| Crystal | Space group | System | Functional | Remark | Result |
|---|---|---|---|---|---|
| Ba2Zn2O2SeTe | P3m1 | (11-20) surface, 6.3 Å film | HSE06 | - | ionization potential 4.89 eV |
| trigonal Pt2In3 | P-3m1, #164 | Al_{Pt} defect, 1 of 12 replaced | HSE06 | doubtful: it includes the strain energy of another functional's geometry | ΔE_sub 1.97 eV |
| orthorhombic Ca2BN2F | Pnma, #62 | Ni_{B} defect, 1 of 8 replaced | r2SCAN+rVV10 | - | calculated E_gap (HOMO-LUMO) 0.361 eV |
| triclinic CaAg11Zn | P-1, #2 | neutral Zn_{Ag} defect (next to 12 Ag, 1 Ca and 1 Zn), 26-atom simulation cell, with respect to the elemental phases | AM05 | doubtful: it includes the strain energy of another functional's geometry | E_form 0.10 eV |